Simulation summary

DFT-PBEsol run on Nb₃Pt₂Ti₄ [P3̄m1] finished: density of states within about 0.2 eV of the Fermi energy = 0.607 states/eV per atom, Voigt–Reuss–Hill shear modulus = 87.37 GPa, Young's modulus E in the Hill approximation = 226.8 GPa, C11 = 301.2 GPa, C12 = 139.1 GPa, C13 = 129.6 GPa
DFT-r2SCAN run on AlBa₂Zn₂ [C2/m] finished: density of states within about 0.2 eV of the Fermi energy = 0.764 states/eV per atom